Simulation summary

slab model of the antipolar orthorhombic Pbca Hf0.5Zr0.5O2 (100) surface (free-standing, 6 cation layers), indexing cell 10.0 × 5.2 × 5.1 Å, alternate-plane Hf/Zr order, substitution per face: 1 × (2 F for one O) per 27 Å²; r2SCAN+rVV10 (remark: not checked against measurements); cation interlayer relaxation Δd_1,2 vs. bulk (counted from the surface inward, top and bottom averaged) 0.7 %; cation interlayer relaxation Δd_2,3 vs. bulk (counted from the surface inward, top and bottom averaged) 0.1 %; cation interlayer relaxation Δd_3,4 vs. bulk (counted from the surface inward, top and bottom averaged) 0.0 %
OH-terminated amorphous SiO2 (4.1 OH nm⁻²), reaction O-[C3H9Si]* + Mo(NtBu)2(NMe2)2 → O-Mo(NtBu)2(NMe2)* + [C3H9Si]NMe2 (Mo(NtBu)2(NMe2)2 = bis(tert-butylimido)bis(dimethylamido)molybdenum) at a full inhibitor layer of (dimethylamino)trimethylsilane (bound by SiMe3(NMe2) + H* → SiC3H9* + C2H7N; 2.8 per nm²), less one molecule per cell,, 10 Pa gas pressure, 1.45 nm² cell; transition-state theory on r2SCAN+rVV10 (remark: not checked against measurements; an unconfirmed saddle; one patch of a glass that a learned potential made; the slab has a lower form; with estimated vibrations); log10(net TOF / s⁻¹) at 150 °C, without competing reactions -22.0; log10(net TOF / s⁻¹) at 250 °C, without competing reactions -18.7; log10(net TOF / s⁻¹) at 350 °C, without competing reactions -16.4
Cl⁻ formation from gaseous IrHCl3 by electron-induced ion-pair dissociation, leaving IrHCl2⁺; CCSD(T)//ωB97X-D3(BJ) (remark: not checked against measurements); 0 K thermochemical threshold energy 8.51 eV
reaction Mo(N(CH3)2)4* → Mo(N(CH3)2)3* + N(CH3)2* on Mo(110) precovered with 9.1 NH per nm², simulation cell of 1.75 nm² in the surface plane; harmonic transition-state theory on RPBE//rev-vdW-DF2 (remark: the barrier may be too high, as the path starts above the reactants' lowest state; the layer rearranges into a higher form than its reference, and a lower one may exist; may be too fast, as any rise to the separated fragments isn't counted); log10 of the reactive sticking probability at 300 °C, assuming no blocking by the layer -43.3